Calculated properties

Compound	Space group	System	Theory	Result
LaTaN2O	Fmmm	-	r²SCAN	largest O–ligand distance in the first coordination shell 2.039 Å
C2H8MgN2O4S2	P2_1/c, No. 14	under an applied pressure of 8 GPa	HSE06+D3	largest O–ligand distance in the first coordination shell 0.989 Å; ΔV/V -25.68 %
BaTi2O5	Pnma, No. 62	(100)-plane biaxial strain: +1.5%	r²SCAN	largest O–ligand distance in the first coordination shell 2.028 Å; lattice strain Δd/d0 of the (100) planes -1.836 %
In2O3	Cmc2_1, No. 36	-	HSE06	largest O–ligand distance in the first coordination shell 2.094 Å
Bi2GeO5	Cmc2_1, No. 36	(100)-plane biaxial strain: +2%	r²SCAN	largest O–ligand distance in the first coordination shell 2.816 Å; lattice strain Δd/d0 of the (100) planes -1.469 %
CH7F5N6O2S	P-1, No. 2	under an applied pressure of 3 GPa	r2SCAN+D3(BJ)	largest O–ligand distance in the first coordination shell 1.254 Å; ΔV/V -11.77 %
C12H8O2S	C2/c, No. 15	under an applied pressure of 1.5 GPa	HSE06+D3	largest O–ligand distance in the first coordination shell 1.434 Å; ΔV/V -9.254 %
monoclinic CaGe2O5	-	(100)-plane biaxial strain: -2.4%	r²SCAN	largest O–ligand distance in the first coordination shell 1.972 Å; lattice strain Δd/d0 of the (100) planes 1.110 %